The (11-20) surface of KCrS2 (R-3m) (7.2 Å film) was studied in PW91, where its net spin moment equals 0.75 Bohr magnetons per atom.
Within GGA-PBEsol, BaMn2Sb2(101) (I4/mmm) (8.4 Å thick layer) (remark: not the ground state) is found to have a net spin moment of 0.83 Bohr magnetons per atom.